Calculated properties

formula	symmetry	system	theory	defect formation enthalpy at mid-gap EF under the growth conditions most favourable to the defect [eV]
cubic ordered Cd0.25Zn0.75Se	P-43m, No. 215	Ag replacing Zn	the study of a defect (r2SCAN, against HSE06's band edges, with one trapped carrier's self-interaction removed)	0.33